First-principles data

compound; case; functional; remark; nearest-neighbor Co-Ta distance from the antisite atom [Å]; nearest-neighbour Co-Co distance of the antisite atom [Å]; nearest-neighbor Co-Si distance from the antisite atom [Å]; net Bader charge of the antisite Co [e]; Hirshfeld magnetic moment of the Co antisite [Bohr magnetons]; site volume of the Co antisite atom by Voronoi analysis [Å^3]
Co substituting for Si at the coincidence interface of B20 CoSi(001) with Ta-terminated WC-type TaN(0001); most stable site, one antisite atom per 1.54 nm², matched at 8:21 surface cells, rotated by 0°, TaN strained by -0.5% and -1.5%; r²SCAN; "an idealized interface, with no sites tried inside the TaN; the host has moments that may be an artifact; the interface was relaxed in a higher electronic state"; 2.36; 2.39; 2.40; -0.32; 1.36; 11.9